harmonic transition-state theory on RPBE//rev-vdW-DF2 run on reaction Ru(chd)(CO)3* → Ru(CO)3* + chd* on Ru(10-15), chd: 1,3-cyclohexadiene (remark: it probably has a faster way to split; DFT didn't follow the whole path) finished: log10 of the forward rate constant in s⁻¹ (200 °C) = 5.6, log10 of the forward rate constant in s⁻¹ (300 °C) = 6.9, log10 of the forward rate constant in s⁻¹ (400 °C) = 7.9, log10 of the backward rate constant in s⁻¹ (300 °C, per site at unit coverages) = -12.6, log10 of the reaction probability per collision from the gas (300 °C) = -2.1
HSE06 run on IGZO (space group P2/m), point defect V_In, Ga and Zn ordered in rows, charge 0, spin 1/2, on the In site with 6 O at a mean 2.19 Å, about C1 symmetry, nucleus: O with 1 O at 1.31 Å and 1 In at 2.41 Å, part of the defect and with the most spin (remark: the state is in doubt) finished: principal ¹⁷O hyperfine value (smallest in size) = 35.8 MHz, principal ¹⁷O hyperfine value (middle in size) = 40.6 MHz, principal ¹⁷O hyperfine value (largest in size) = -224 MHz, core-polarization part of the isotropic ¹⁷O hyperfine coupling = 72.9 MHz
rev-vdW-DF2 run on niobium tetraiodide (space group Cmc2₁) (remark: not checked against measurements) finished: harmonic free energy of formation at 200 °C (from solid Nb and I2 gas at 1 bar) = -0.468 eV/atom, harmonic free energy of formation at 300 °C (from solid Nb and I2 gas at 1 bar) = -0.404 eV/atom, harmonic free energy of formation at 400 °C (from solid Nb and I2 gas at 1 bar) = -0.342 eV/atom
B3LYP-D4/C-PCM run on intermediate state in Sn-O bond cleavage by HF(aq) in SnO₂ modeled as the cluster Sn(OH)₃-OSn(OH)₃, 4 further explicit waters, etchant at 1 mol/L, a path on which the metal first binds the new group; at this point: with the bond whole and a new group other than water on the metal finished: Sn-O distance (bond to the leaving group) = 2.131 Å, Sn-F distance (new bond) = 2.018 Å, angle between the new bond and the bond to the leaving group = 89 degrees